[r2SCAN+rVV10] CuCdGaS₃(101) surface (Cc, monoclinic): surface energy = 0.66 J/m²
[r2SCAN+rVV10] Ag2HgSnTeS3 (Cm): rise of the highest Raman-active line for 1% of linear compression = 13.8 cm⁻¹
[r²SCAN] Y2Mn5Co12 (R-3m), wavelength: 633, thickness: 10: yellowness b* = 1, chroma C* = 1, share of sunlight that a flat surface absorbs = 38 %, transmittance of daylight through a film 10 nm thick = 19 %, width of the hyperbolic range of photon energy = 0.00 eV, contrast of the reflectance between polarisations at 633 nm = 0 points
[strained cells' stresses (r2SCAN)] KCuZrS₃ (Cmcm, orthorhombic): longitudinal modulus, as AMSET was given it = 80 GPa